According to LC-ωPBE-D3(BJ)/SMD//B3LYP-D4, splitting of Si(OSiH₃)(CH₃)₂–OSiH₃ (a cluster mimicking low-k organosilica) at the Si–O bond by H₂PO₄⁻ under aqueous conditions (1 M etchant, 3 more waters treated explicitly, associative channel) (remark: this method missed its lab check) has a Gibbs energy of the reactant complex relative to the separated reactants (25 °C) of 22.2 kJ/mol, a Gibbs energy of the intermediate relative to the separated reactants (adduct, 25 °C) of 76.4 kJ/mol, a Gibbs energy of the second transition state relative to the separated reactants (Si-O breaks and H transfer, 25 °C) of 85.1 kJ/mol and a Gibbs energy of the product complex relative to the separated reactants (25 °C) of 15.0 kJ/mol. At the HSE06-D3(BJ)//r2SCAN+rVV10 level, the etch step *GaF2 + HF(g) → *GaF2-F + H (on 1 N) (HF splitting its H-F bond) on GaN(0001) with three F for every four top Ga atoms (surface area of 1.05 nm² per cell) (remark: not checked against measurements; other bonds change too; the polar slab has an unscreened field; the product isn't quite the equation's) shows a reverse barrier of 0.65 eV. At the harmonic transition-state theory on rev-vdW-DF2 level, the reaction H2* + Cl* → HCl* + H* on Al-terminated Al3Ti(110) precovered with 11.4 Cl per nm² (in-plane cell area 1.4 nm²) (remark: this method missed its lab check on clean surfaces' barriers; the surface itself rearranges; the layer rearranges into a lower form than its reference; an adsorbed state may be short-lived; the layer has a lower arrangement that the search missed; the barrier may be far too high, as the path may not begin at the reactant's lowest pose; the layer rearranges into a higher form than its reference, and a lower one may exist; may include a further rebuilding of the surface; a lower path, on which other bonds change too, may exist; a lower path may have been missed) shows a log10 of the backward rate constant in s⁻¹ (300 °C, per site at unit coverages) of -8.6. According to transition-state theory on HSE06-D3(BJ)//r2SCAN+rVV10 with a CCSD(T) cluster correction, the etch step (*Ge)2(*GeH)Ge(OH) + HCl(g) → (*Ge)2(*GeH)GeCl + H2O(g) (HCl replacing OH) on Ge(100)-2×1 with each dimer capped by one OH and one H and all OH aligned along one side of the row (at the Ge initially bonded to O at 1.80 Å and to Ge at 2.44, 2.45 and 2.52 Å, breaking its 1.80 Å bond, 1.28 nm² cell) (remark: r2SCAN+rVV10 missed its lab check on barriers; a higher saddle may lie on the way; a proton is already shared or passed in the adsorbed state; the saddle covers only a later part of the step) has a log10 of the rate constant of crossing the barrier in s⁻¹ (from the adsorbed state, 25 °C) of 8.6, a log10 of the rate constant of crossing the barrier in s⁻¹ (from the adsorbed state, 250 °C) of 10.5 and a log10 of the rate constant of crossing the barrier in s⁻¹ (from the adsorbed state, 600 °C) of 11.5. According to r2SCAN, S on O's site next to Sn on Hf's site in monoclinic HfO2 (P21/c) (in its lowest form at each charge) (remark: its two charges lie on unlike sites or axes; not checked against measurements) has a transition level above valence band (+2/0) of 1.02 eV, a pressure coefficient of the transition level's height above the valence band (+2/0) of 5 meV/GPa and a pressure coefficient of the transition level's depth below the conduction band (+2/0) of 0 meV/GPa. According to rev-vdW-DF2, an ordered monolayer of the thiol C10H5F17S (R-SH → RS* + H*, R = 1H,1H,2H,2H-perfluorodecyl, H* on a surface anion) on bare monoclinic ZrO2(001) (3.73 molecules per nm², 1 per cell) (remark: not checked against measurements; the surface may rebuild to a lower form) has a reaction energy per molecule (from the uncoated surface and the gas, negative if favourable) of -2.08 eV and a reaction energy per area (from the uncoated surface and the gas, negative if favourable) of -7.8 eV/nm². At the RPBE on rescaled r2SCAN geometries level, a free-standing 0.62 nm thick (110) film of CoSi (P213) (12 atomic layers, both faces Si-terminated and cut 0.58 Å above the next Co/Si layer, with 3.7 O atoms/nm² adsorbed in an ordered layer on the top face) (remark: functionals differ widely on its moments) shows a density of states at the Fermi level (per atom of the conductor) of 0.704 states/(eV atom). According to HSE06, Ge on Al's site next to a vacancy of Al in wurtzite AlN (P63mc) (charge +1, spin 3/2, about Cs symmetry, nucleus: Al with 4 N at 1.87 to 1.90 Å, 4.61 Å from the atom with the most spin) has a quadrupole coupling eQVzz/h of ²⁷Al of 4.52 MHz, a field-gradient asymmetry η of 0.03, a net spin on the atom (in its Voronoi cell) of -0.002 electrons, a net s spin on the atom (in its PAW sphere) of -0.003 electrons, a net p spin on the atom (in its PAW sphere) of -0.006 electrons and a net d spin on the atom (in its PAW sphere) of 0.004 electrons. At the PBEsol level, polar orthorhombic (Pca21) HfO2 with N on 3.12% of the anion sites and compensating vacancies on 1.56% of the O sites ((111) film at 0% biaxial strain, Hf32O61N2 cell, uniform polarization reversal with oxygen crossing the cation planes, through Pbcm) (remark: not checked against measurements) shows a switching barrier of 181.8 meV per formula unit, an energy of the reversed state relative to the start, with the dopants left in place of 20.0 meV per formula unit and a spontaneous polarization (half the charge switched along c) of 67.2 μC/cm². According to TASK, defect complex of an oxygen vacancy and an added hydrogen atom near the a-La₂O₃/a-SiO₂ heterointerface (in the amorphous La₂O₃, 0.5 Å away from interface 1) (remark: one site in one model; includes a wider rearrangement of the stack; the same calculation in HSE06 missed its lab check) has a transition level above valence band of amorphous La2O3 (+1/-1) of 3.52 eV. At the rev-vdW-DF2 + harmonic transition-state theory level, N diffusion from a deeper to a shallower site at Al/Ni-terminated NiAl(110) (4 N adatoms per cell (5.7 per nm²), the least tightly bound one going from its lowest-energy absorbed state 2.15–4.3 Å deep to the lowest-energy one up to 2.15 Å deep, the rest staying on the surface) (remark: not checked against measurements) shows a log10 of the rate constant in s⁻¹ (200 °C) of 12.1, a log10 of the rate constant in s⁻¹ (300 °C) of 12.3 and a log10 of the rate constant in s⁻¹ (400 °C) of 12.4. According to RPBE//r2SCAN+rVV10, the reaction 1/2 I2(g) → I(surface) on Si(111)(2×2) + 2.6 I/nm², adsorbed on the bare adatom–rest-atom surface (surface area of 1.53 nm² per cell) (remark: r2SCAN+rVV10 missed its lab check on metals; a rebuilt layer, which a real surface needn't reach) has a mean reaction energy (from zero up to this coverage) of -1.58 eV and a mean reaction energy (from 1.3 per nm² up to this coverage) of -1.57 eV. At the r2SCAN+rVV10 level, the etch reaction 1/2 Ga2O3(s) + 3 HCl(g) + 2 NMe3(g) → GaCl3(NMe3)2(g) + 1.5 H2O(g) of Ga₂O₃ (bulk) (C2/m) shows an overall reaction energy per atom removed of -2.40 eV. At the HSE06 level, a lanthanum–oxygen defect pair (La_Al–Oᵢ) in sapphire (Al₂O₃) (global-minimum configuration found for each charge state) (remark: the supercell may bias an open shell's anisotropy; not checked against measurements) shows a lowest principal value of the elastic dipole (positive if it expands the crystal) (charge +1, Fermi level at the valence band top) of 35.0 eV, a middle principal value of the elastic dipole (positive if it expands the crystal) (charge +1, Fermi level at the valence band top) of 42.1 eV and a highest principal value of the elastic dipole (positive if it expands the crystal) (charge +1, Fermi level at the valence band top) of 53.9 eV. At the r2SCAN+rVV10 level, the reaction Zr-O + NH3 → Zr-NH2 + H-O of one molecule with one Zr-O bond in amorphous Zr2Al2O7 (at one 2.17 Å bond picked as typical, with the attacked Zr bonded to 8 O, and the leaving O to 1 Al and 2 Zr at angles of 97° and 112° to the bond) (remark: not checked against measurements; a learned potential made the glass; other bonds change too; the search is unsure in glasses with a metal) shows an energy of the molecule beside the bond before it reacts (relative to the free gas and the empty glass) of 1.19 eV. According to r2SCAN, Ar at a vacancy trap on the Rh sublattice of RhAl (Pm3̄m) (remark: not checked against measurements; the small cell strains the interstitial, raising its energy) has a log10 of the vacancies per host atom needed to trap half of the Ar (100 °C) of -83.3, a log10 of the vacancies per host atom needed to trap half of the Ar (400 °C) of -46.0 and a log10 of the vacancies per host atom needed to trap half of the Ar (800 °C) of -28.8. According to optB88-vdW//rev-vdW-DF2, the reaction Cu(dmap)2* → Cu(dmap)* + dmap* on Al-terminated θ-CuAl2(001) precovered with 21.9 Cu per nm² (1.83 nm² cell, dmap: 1-dimethylamino-2-propoxide) (remark: the same calculation in rev-vdW-DF2 missed its lab check on clean surfaces' barriers; the layer has a lower arrangement that the search missed; the saddle has no imaginary mode on a rigid slab; the layer rearranges into a lower form than its reference; the layer is metastable) has an energy of the transition state relative to the gas-phase reactant of -4.05 eV. According to r2SCAN, a free-standing 3.03 nm thick (0001) film of TaN (P-6m2) (21 atomic layers, both faces Ta-terminated, 300 K, current along [11-20], by projection on atomic spheres) (remark: magnetic here, unlike the bulk, perhaps spuriously; functionals differ widely on its moments; another spin state competes) has a share of the ballistic conductance (layer 1 from the top, Ta) of 37.9 %, a share of the ballistic conductance (layer 2 from the top, N) of 1.2 %, a share of the ballistic conductance (layer 3 from the top, Ta) of 3.9 %, a share of the ballistic conductance (layer 4 from the top, N) of 0.2 %, a share of the ballistic conductance (layer 5 from the top, Ta) of 2.2 % and a share of the ballistic conductance (layer 6 from the top, N) of 0.2 %. At the PBE0-D3(BJ)//ωB97X-D3(BJ) level, the gas-phase dissociative electron attachment e⁻ + La(vinyl)3 → La(vinyl)2 + C2H3⁻ (remark: not checked against measurements) shows a thermochemical threshold energy at 0 K of 2.67 eV. At the RPBE on rescaled r2SCAN geometries level, the Ru-O pair (Ru on Mo's site and interstitial O) in Mo (Im-3m) (108-site supercell) (remark: not checked against measurements; the interaction reaches far, so further shells and periodic images may matter; only an order of magnitude, with no vibrational entropy) shows a log10 of the equilibrium pairing constant (the pairs' concentration over the product of the lone atoms', all per host atom, in dilute solution at 100 °C) of 4.2 and a log10 of the equilibrium pairing constant (the pairs' concentration over the product of the lone atoms', all per host atom, in dilute solution at 400 °C) of 2.9. At the RPBE//rev-vdW-DF2 level, the loss of one Cl atom from adsorbed RhCl(PF₃)₂ to the Rh(100) surface, leaving Rh(PF₃)₂* and Cl* (remark: it probably has a faster way to split) shows an energy of the transition state relative to the gas-phase reactant of -1.90 eV. According to optB88-vdW//rev-vdW-DF2, SiHI₂ on O-precovered (12.3 O/nm²) Ru/Si-terminated CsCl-type RuSi(110) (in-plane cell area 0.97 nm²) (remark: the same calculation in rev-vdW-DF2 missed its lab check on clean surfaces; the surface itself rearranges; the layer rearranges into a lower form than its reference; the search may have missed a lower arrangement of the layer; may include a further rebuilding of the surface) has a formation energy (against HI(g), SiH4(g) and H2(g)) of -1.87 eV and a change in adsorption energy from the clean surface (positive if weaker) of 1.58 eV. At the PBEsol on r2SCAN+rVV10 geometries level, a ferroelectric o-phase (Pca21) Hf₀.₅Zr₀.₅O₂ (001) layer between two grounded Ti-terminated TiN (111) contacts (8 cation planes thick, ordered alloy, rock-salt TiN strained to fit the film, single domain, polarization counted from cubic fluorite, with Ge in place of all the outermost cations at its top interface, at the top electrode) (remark: the same calculation in r2SCAN+rVV10 missed its lab check; an interface reacted; includes any change in the interface's bonding) shows a change in the electron barrier on polarization switching (pointing away from the electrode minus toward it) of 0.55 eV. At the PBE0-D3(BJ)//ωB97X-D3(BJ) level, the homogeneous gas-phase protolytic reaction between Nb(NH₂)₂F₃ and NH₃ producing Nb(NH₂)₃F₂ and HF (remark: the same calculation in ωB97M-V missed its lab check on transition metals' reaction enthalpies) shows a reaction enthalpy at 298 K of 83.0 kJ/mol. At the optB88-vdW on rev-vdW-DF2 geometries level, an ordered monolayer of the carboxylic acid C12H25NO2 (R-COOH → RCOO* + ½ H2, R = 11-aminoundecyl) on bare Ir(111) substrate (surface density 5.24 molecules per nm², 1 in each cell) (remark: not checked against measurements; a thicker slab probably binds a little more strongly) shows a reaction energy per molecule (from the uncoated surface and the gas, negative if favourable) of -2.10 eV. According to rev-vdW-DF2, the elementary step CHCHC* → CHC* + CH* over Mo/Si-terminated MoSi₂(110) (tetragonal phase) (remark: this method missed its lab check) has an activation barrier from the adsorbed reactant of 2.01 eV. According to r2SCAN+rVV10, HBr on As-dimer-terminated GaAs(100)-(2×2) with an H coverage of one per dimer (not dissociated, surface concentration 0.78E14 cm-2) has a shortest nonbonded distance from adsorbate H to surface As of 2.28 Å and a largest change in Br-H bond length on adsorption of 0.049 Å. At the HSE06 (relaxed in HSE06) level, O-vacancy defect in an a-In-Sn-O film composition of In:Sn = 9:1 (atomic) (Fermi level at the conduction band edge, relative to ½O₂) (remark: a learned potential made the glass; not checked against measurements) shows a standard deviation over sites of the formation energy (charge +2) of 0.64 eV. According to HSE06, near-interface W_Ga in an a-HfO₂/a-InGa₃Zn₂O₈ stack (distance to interface 2 = 0.9 Å, in a-InGa₃Zn₂O₈, O coordination number 4) (remark: one site in one model; one charge is only metastable; the glass itself may hold the carrier; includes a wider rearrangement of the stack) has a transition level above valence band of amorphous HfO2 (+2/0) of 3.37 eV and a transition level below conduction band of amorphous HfO2 (+2/0) of 2.19 eV. According to DD-PBE0 on HSE06 geometries, an yttrium–hydrogen defect pair (Y_Hf–Hᵢ) in zircon-type HfSiO₄ (charge +1, spin 1/2, about C1 symmetry, nucleus: Si with 4 O at 1.60 to 1.68 Å, 1.68 Å from the atom with the most spin) has a net spin on the atom (in its Voronoi cell) of -0.009 electrons. According to HISS, the O-decorated V_N near the interface between Al₂O₃ and GaN(0001) (d = 1.5 Å into GaN, interface 1: Ga-polar GaN(0001)/Al₂O₃) (remark: one site in one model; its depth differs with its charge; not checked against measurements) has a binding energy (positive if bound) relative to a free O atom (charge -1 before and after) of 7.00 eV and a binding energy (positive if bound) relative to a free O atom (Fermi level at the CBM of GaN) of 7.00 eV. At the r2SCAN level, indium diffusing by the vacancy mechanism in CoSi₂ (Fm3̄m) (substitutional on the Si site, paired with V_Si) (remark: this method missed its lab check; may not be converged with the cell's size) shows an activation energy of diffusion at a fixed vacancy concentration of 1.10 eV.